We ran r2SCAN+rVV10 on rev-vdW-DF2 geometries on an ordered monolayer of the carboxylic acid C3H6O2 (R-COOH → RCOO* + H*, R = ethyl, H* on a surface anion) on clean rutile TiO2(110) slab (remark: not checked against measurements; sensitive to the slab's thickness; a small difference, which magnifies errors; at one density or more, protons moved, so the layer isn't quite the equation's product) and found that its differential reaction energy per molecule from 2.61 to 3.49 molecules/nm² (negative = favorable) is -1.5 eV.
When an ordered monolayer of the phosphonic acid C12H27O3P (R-PO(OH)2 → RPO3* + H2, R = dodecyl) on (111) face of bare iridium is calculated with rev-vdW-DF2 (remark: not checked against measurements; a thicker slab probably binds a little more strongly; a small difference, which magnifies errors), the differential reaction energy per molecule from 3.93 to 4.49 molecules/nm² (negative = favorable) is -2.2 eV and the differential reaction energy per molecule from 4.49 to 5.24 molecules/nm² (negative = favorable) is -1.3 eV.
When an ordered monolayer of the carboxylic acid C11H5F17O2 (R-COOH → RCOO* + H*, R = 1H,1H,2H,2H-perfluorodecyl, H* on a surface anion) on bare hexagonal La2O3(0001) is calculated with optB88-vdW on rev-vdW-DF2 geometries (remark: not checked against measurements; a small difference, which magnifies errors; at one density or more, includes a rearrangement of the surface), the differential reaction energy per molecule from 2.49 to 2.99 molecules/nm² (negative = favorable) is -2.7 eV and the differential reaction energy per molecule from 2.99 to 3.74 molecules/nm² (negative = favorable) is -3.9 eV.
When an ordered monolayer of the phosphonic acid C11H25O3P (R-PO(OH)2 → RPO3H* + ½ H2, R = undecyl) on (111) face of bare rhodium is calculated with optB88-vdW on rev-vdW-DF2 geometries (remark: not checked against measurements; a small difference, which magnifies errors), the differential reaction energy per molecule from 3.22 to 4.02 molecules/nm² (negative = favorable) is -3.1 eV and the differential reaction energy per molecule from 4.02 to 4.60 molecules/nm² (negative = favorable) is -2.9 eV.